First-principles data

When Na₂CoRe₂O₈ (P1̄) is calculated with PBE+U, the atomic volume is 12.8 A^3/atom.